Within DFT-r2SCAN, YIrGa4 (Pmma) is found to have a Ga 4p orbital occupancy per atom of 2.1 and a band center ε_4p − EF of occupied Ga states of -4.23 eV.